With DD-PBE0 on HSE06 geometries, we obtain for C on Al's site next to N on O's site in alpha-Al2O3 (R-3c) (charge -1, spin 1/2, about C1 symmetry, nucleus: Al with 5 O at 1.87 to 1.99 Å and 1 N at 2.01 Å, 2.87 Å from the atom with the most spin) (remark: this charge is never the stable one; the sign means little, as η is near 1) a ²⁷Al nuclear quadrupole coupling constant (NQCC) of -3.41 MHz.